First-principles data

* Nb3Ru4Cu (I4/mmm): SevenNet-0 (machine-learned potential) cell volume per atom 15.4 Å³ per atom
* HgZn2S3 (Imm2): Stillinger-Weber (force field) cell volume per atom 21.4 Å³ per atom
* Rh₂Cu₃ (No. 139), at 16 GPa: HISS (remark: doubtful: it relaxed to a cell whose proportions differ from the given one's by over 8%) cell volume per atom 12.0 Å³ per atom
* SrInS₂Cl (No. 12): DFT-r2SCAN cell volume per atom 28.1 Å³ per atom
* BaCaPdCd (R3m): DFT-HSE06 cell volume per atom 33.2 Å³ per atom
* Ta₄Au (No. 69), (010)-plane biaxial strain: -1%: EAM (force field) (remark: doubtful: it relaxed to a cell whose proportions differ from the given one's by over 8%) cell volume per atom 18.0 Å³ per atom
* ordered Ga₀.₅Al₀.₅Sb (No. 115): PET-OMAD-S (machine-learned potential) cell volume per atom 28.8 Å³ per atom
* InGa₃P₃Sb (No. 160), (0001)-plane biaxial strain: +1%: GAM cell volume per atom 25.1 Å³ per atom